Computed values

When gaseous Fe(OAc)2⁻ (quartet, rearranged, anion of: bis(acetato)iron) is calculated with ωB97X-D3(BJ), the Hirshfeld charge of the iron atom is 0.10 e and the Hirshfeld spin population on the Fe atom is 2.91.
We ran rev-vdW-DF2 on CNH2 adsorbed on Al-terminated RuAl(100) and found that its shortest interfacial C–Al bond, adsorbate C to surface Al is 1.96 Å, its shortest interfacial C–Ru bond, adsorbate C to surface Ru is 2.42 Å, its shortest interfacial N–Al bond, adsorbate N to surface Al is 2.04 Å, its length of the C–N bond in the adsorbed state is 1.52 Å and its longest N–H bond in the adsorbed species is 1.03 Å.
We ran r2SCAN-D4//ωB97X-D3(BJ) on the gas-phase dissociative electron attachment e⁻ + B(tBu)Cl2 → B(tBu)Cl⁻ + Cl (remark: not checked against measurements) and found that its thermochemical threshold at 0 K is 4.61 eV.
When the gas-phase ligand-exchange reaction In(CH3)3 + SiH2I2 → In(CH3)2I + SiH2ICH3 is calculated with ωB97X-D3(BJ), the molar reaction entropy Δ_rS at T = 298 K and p = 1 bar is -6.7 J/(mol K) and the ZPE contribution to the enthalpy of reaction is 5.6 kJ mol⁻¹.
When a surface Ir atom (bonded to 9 Ir, and to Cl of the adsorbate; 0.1 Å above the adsorbate-free surface's top heavy atom; one of 2 alike) beside intact adsorbed TaCl5 on bare Ir(111) slab (at a coverage of 0.98/nm²) is calculated with RPBE ΔSCF on r2SCAN+rVV10 geometries (remark: its lab check passed, but had no case like this), the Ir 4f7/2 core-electron binding energy (CEBE) from E_F on a scale anchored to one measured line is 60.60 eV and the Ir 4f7/2 chemical shift referenced to the substrate's own Ir 4f7/2 line is -0.20 eV.
When the reaction O-H* + MoOCl4 → O-MoOCl3* + HCl at a full inhibitor layer of butylphosphonic acid (bound by BuPO3H2 + OH* → PC4H10O3* + H2O; 5.4 per nm²), less one molecule per cell, on amorphous Al2O3 with 7.2 OH/nm² (lateral cell area: 1.11 nm²) is calculated with optB88-vdW//r2SCAN+rVV10 (remark: not checked against measurements; one patch of a glass that a learned potential made; the reference layer relaxed to a lower form; the slab has a lower form), the reaction energy including product desorption, relative to the separated reactants is 0.13 eV.
We ran HSE06 hybrid DFT on S on O's site in MgO (Fm-3m) (net spin 0 μB at charge +4 and 1 μB at charge +3) (remark: one charge is never the lowest (negative U); an unsure charge correction) and found that its (+4/+3) transition level above the valence band is 1.19 eV and its (+4/+3) transition level below the conduction band is 5.35 eV.
We ran ωB97M-V/C-PCM//B3LYP-D4 on the aqueous cleavage of the Si-O bond of Si(CH3)-O at a corner of the cage Si4O6, whose other corners bear H (a cluster model of a low-k organosilicate) by H3PO4 (associative attack at 1 molar etchant, with 3 more water molecules included explicitly) (remark: this method missed its lab check) and found that its Gibbs energy of activation at 25 °C taken as the largest increase from the reactants or any preceding minimum is 78.0 kJ mol⁻¹ and its base-10 logarithm of the per-bond Eyring rate in s⁻¹ at 25 °C and an etchant concentration of 1 mol L⁻¹ is -0.9.
We ran PBE0-D3(BJ)//ωB97X-D3(BJ) on the gas-phase dissociative electron attachment e⁻ + ZrCpBr → ZrCp + Br⁻ (remark: not checked against measurements; a ground state's spin is unsure) and found that its thermochemical threshold at 0 K is 1.60 eV.
When the reaction Si-H* + AlMe2Cl → Si-AlMeCl* + CH4 (ligand exchange on a hydrogen-ended surface) on H-terminated Si(100)-(2×1) with one H per dimer atom (periodic cell with a 1.18 nm² cross section) is calculated with transition-state theory on HSE06-D3(BJ)//r2SCAN+rVV10 with a ωB97M-V cluster correction (remark: not checked against measurements), the log10 of the reaction rate per free site (s⁻¹) from the gas phase at 1 Torr and 100 °C is -11.4, the log10 of the reaction rate per free site (s⁻¹) from the gas phase at 1 Torr and 200 °C is -8.9, the log10 of the reaction rate per free site (s⁻¹) from the gas phase at 1 Torr and 300 °C is -7.3, the log10 of the reaction rate per free site (s⁻¹) from the gas phase at 1 Torr and 400 °C is -6.1, the log10 of the first-order rate constant in s⁻¹ for barrier crossing from the adsorbed state at 100 °C is -7.7 and the log10 of the first-order rate constant in s⁻¹ for barrier crossing from the adsorbed state at 200 °C is -3.6.
We ran transition-state theory on rev-vdW-DF2//r2SCAN+rVV10 on the reaction C5H7N2* + H2 → IMe + H* at a full inhibitor layer of 1,3-dimethylimidazol-2-ylidene (bound by IMe → C5H7N2* + ½ H2; 2.6 per nm²) on Mo(110) (clean surface) (1.54 nm² supercell, gas pressure 10 Pa) (remark: r2SCAN+rVV10 missed its lab check on layers' densities and losses; a lower path may exist; the saddle may be that of another motion) and found that its Arrhenius E_a of the reaction from the adsorbed state at 250 °C is 0.75 eV, its log10 k_fwd (k_fwd in s⁻¹, adsorbed reactant) at 250 °C is 3.5, its log10 of the backward rate constant (s⁻¹) at 250 °C is 0.2 and its log10 of the reactive sticking coefficient at 250 °C is -15.9.
We ran RPBE//rev-vdW-DF2 on CH2C(O)CHC(C)O* dissociation into CH2C(CH)O* and CCO* on Ru(0001) and found that its E_TS − E_IS, with the adsorbed reactant as initial state is 0.66 eV.
We ran r2SCAN ΔSCF on r2SCAN+rVV10 geometries on a Mo atom (in ClMoO2; bonded to 2 O and Cl, and to Ge of the surface) of the adsorbed product of the step Ge-H* + MoO2Cl2 → Ge-MoO2Cl* + HCl on H-terminated Ge(100)-(2×1) (one H per dimer atom) (at a coverage of 0.78/nm²) (remark: not checked against measurements; the product may have lower forms; less sure, as electrons probably drifted into a level that the hole pulls down; less sure for a transition metal in a compound) and found that its Mo 3d5/2 XPS chemical shift vs. Mo bonded to 2 O and 2 Cl in MoO2Cl2 vapor is -4.44 eV and its final-state component of the Mo 3d5/2 CLS vs Mo bonded to 2 O and 2 Cl in MoO2Cl2(g) is -3.10 eV.
When Zn substituting for Si (Zn_Si) in β-silicon nitride (P63/m) (charge 0, spin 1, about Cs symmetry, nucleus: Zn with 4 N at 1.89 to 1.99 Å, part of the defect, 1.95 Å from the atom with the most spin) is calculated with DD-PBE0 on HSE06 geometries (remark: the isotropic part lacks core polarization), the a_iso(⁶⁷Zn) is -17.6 MHz and the ⁶⁷Zn anisotropic hyperfine constant b (A∥ = a + 2b) is -0.82 MHz.
When an O atom (bonded to 1 In, 1 Ga and 1 Zn; 3.74 Å from the defect) at an O vacancy holding one H (charge +1; as H on metal; the missing O was bonded to 2 Ga and 2 Zn; nearest metals Zn at 1.6 Å, Zn at 2.2 Å, Ga at 2.3 Å, Ga at 2.6 Å and Ga at 3.5 Å) in amorphous InGaZnO4 (cooled at 3 K/ps) is calculated with r2SCAN meta-GGA (remark: not checked against measurements; a learned potential made the glass; without the cell's charged background, about 0.2 eV higher per unit of positive charge; with the core hole its sign may differ), the initial-state O 1s core-level binding energy shift relative to the O average in the defect-free film is -0.02 eV and the change in the atom's initial-state O 1s binding energy on introducing the defect is 0.00 eV.
We ran optB88-vdW//r2SCAN+rVV10 on the reaction AlMe3 → AlMe2* + Me* (AlMe3 = trimethylaluminium) at a full inhibitor layer of (dimethylamino)trimethylsilane (bound by SiMe3(NMe2) → SiC5H14N* + ½ H2; 2.0 per nm²), less one molecule per cell, on W(110) (clean surface) (lateral cell area: 1.48 nm²) (remark: not checked against measurements) and found that its ΔE‡ relative to the separated reactants is -1.76 eV, its activation barrier relative to the adsorbed state is 0.06 eV and its energy of the adsorbed products relative to the separated reactants is -2.20 eV.
When gaseous SbCl2(OH) is calculated with PBE0-D3(BJ), the dipole moment is 1.46 D, the HOMO energy level is -8.61 eV, the computed HOMO/LUMO gap, ΔE_H-L is 6.91 eV, the zero-point vibrational energy is 40.7 kJ mol⁻¹, the S°(298 K) is 345 J/(mol K) and the harmonic wavenumber of the most intense infrared absorption is 645 cm-1.
We ran DD-r2SCAN on a native Hf interstitial (Hf_i) in monoclinic hafnium oxide (total magnetization (μB): 0 for q = +4, 1 for q = +3) (remark: an unsure charge correction; such values missed their lab check) and found that its vertical PL energy, conduction band electron captured by the defect at q = +4 is 2.00 eV and its vertical electron photoionization energy of the defect in charge state +3 is 3.77 eV.
We ran DFT-LDA on polar orthorhombic (Pca21) ZrO2 with Ge on 6.25% of the cation sites (film orientation (111), biaxial strain -2%, one Zr30Ge2O64 SQS, switching path: uniform, polar ↔ spacer layer swap) (remark: not checked against measurements; probably an upper bound) and found that its barrier height for polarization switching is 8.4 meV per formula unit.
When vacancy-mediated Mo diffusion in Ti2AlC (P63/mmc) (Al-site substitutional–vacancy pair, vacancy also on the Al site) is calculated with RPBE on r2SCAN geometries (remark: the same calculation in r2SCAN missed its lab check; an upper bound), the Q at fixed vacancy concentration is 0.70 eV.
We ran HSE06 ΔSCF on r2SCAN+rVV10 geometries on a C atom (bonded to 3 H and C; one of 6 alike) of gaseous triisopropoxooxovanadium (VO(OiPr)3) (isolated molecule) (remark: its lab check passed, but lacked some of these elements) and found that its carbon 1s ionisation energy referred to the vacuum level and calibrated against one measured line is 290.34 eV and its E_B(C 1s) − E_B(C 1s of C bonded to 4 H in gas-phase CH4) is -0.50 eV.
When zinc- and zirconium-codoped wurtzite AlN, with 8.33% and 8.33% of cation sites occupied, respectively ((0001) layer biaxially strained by 0%, one Al40Zn4Zr4N48 quasirandom cell, no configurational averaging) is calculated with DFT-LDA (remark: the same calculation in r2SCAN+rVV10 missed its lab check), the k_t^2 is 10.1 %.
We ran DFT (PBEsol) on rutile-phase TiO2 containing 4 Al in place of Ti and 2 vacant O sites per 8 formula units (lowest in energy of the arrangements tried, relaxed to σ_ij = 0, P1 space group, indexed on the ideal rutile cell with a ≤ b) (remark: not checked against measurements; the rutile cell is probably only metastable) and found that its lattice parameter a is 4.494 Å, its cell length b is 4.522 Å, its cell length c is 2.938 Å, its V per formula unit is 29.85 Å³ and its max(abs(α − 90°), abs(β − 90°), abs(γ − 90°)) is 0.6 deg.
When the reaction O-H* + SiMe3(NMe2) → O-SiMe3* + HNMe2 (SiMe3(NMe2) = (dimethylamino)trimethylsilane) on (101) face of α-cristobalite (SiO2) bearing 4.9 single silanol groups per square nanometer (lateral cell area: 1.63 nm²) is calculated with ωB97M-V//r2SCAN+rVV10 (remark: r2SCAN+rVV10 missed its lab check on barriers), the activation barrier relative to the adsorbed state is 0.49 eV and the ΔE‡ relative to the separated reactants is -0.48 eV.
When an O atom (bonded to 3 In and 1 Ga at 2.00 to 2.42 Å) in non-crystalline In–Ga–Zn oxide with [In]:[Ga]:[Zn] = 4:1:1 (defect-free, melt-quenched sample 4) is calculated with r2SCAN meta-GGA (remark: such values missed their lab check; a learned potential made the glass), the ¹⁷O quadrupole coupling constant (C_Q) is -3.83 MHz and the electric field gradient asymmetry parameter is 0.47.
We ran r2SCAN meta-GGA on scandium-doped wurtzite AlN (25% of cation sites) (biaxially strained (-2%) (0001) film, single Al36Sc12N48 SQS, coherent polarization reversal through the layered hexagonal phase) (remark: not checked against measurements) and found that its barrier height for polarization switching is 445.5 meV per formula unit and its ΔE between final and initial polarization states, E_final − E_initial, with dopants kept on their original sites is 4.1 meV per formula unit.
When ZrHg3 (Pm-3m) (r²SCAN geometry) is calculated with LAK (remark: the lattice has imaginary phonons at 295 K in one or more functionals), the average Fermi velocity is 5.36 ×10⁵ m/s.
When the dissociation of LaO(OH) into La(OH) and O in the gas phase is calculated with r2SCAN-D4//ωB97X-D3(BJ) (remark: not checked against measurements), the BDE at 0 K is 7.28 eV.
When the gas-phase dissociative ionization e⁻ + SnH2(NHMe2) → SnH(NHMe2) + H⁺ + 2 e⁻ is calculated with r2SCAN-D4//ωB97X-D3(BJ) (remark: not checked against measurements), the thermochemical threshold at 0 K is 16.31 eV.
We ran r2SCAN with HSE06 band edges on Ta on Ga's site in GaAl7N8 (Cm) (an ordered alloy) (remark: spin-orbit coupling matters here, and is left out; less sure for a partly filled d or f shell; the host's gap may be too narrow) and found that its (+2/+1) double donor level above the valence band is 3.40 eV, its (+2/+1) double donor level below the conduction band is 1.83 eV, its (+1/0) donor level above the valence band is 4.08 eV, its (+1/0) donor level below the conduction band is 1.15 eV, its (0/-1) acceptor level above the valence band is 5.09 eV and its (0/-1) acceptor level below the conduction band is 0.14 eV.
We ran rev-vdW-DF2//r2SCAN+rVV10 on the reaction [C4H9S]* + MoCl5 → Cl* + [C4H9S]MoCl4* at a full inhibitor layer of butanethiol (bound by BuSH → C4H9S* + ½ H2; 5.6 per nm²) on bare TiN(100) surface (lateral cell area: 1.78 nm²) (remark: not checked against measurements; from a constrained structure, not a true saddle; the reference layer relaxed to a lower form; the top may be a constrained point on the way into the layer) and found that its ΔE‡ relative to the separated reactants is 1.51 eV.
When the reaction 1/2 H2(g) → H(surface) on platinum (111) surface, bare before adsorption, with 3.7 × 10¹⁴ H atoms/cm² adsorbed (lateral cell area of 0.80 nm²) is calculated with RPBE//r2SCAN+rVV10 (remark: r2SCAN+rVV10 missed its lab check; r2SCAN+rVV10's magnetism here may be an artefact), the mean ΔE_rxn from zero up to this coverage is -0.35 eV and the interval-averaged reaction energy (coverage from 1.2/nm² to the current coverage) is -0.32 eV.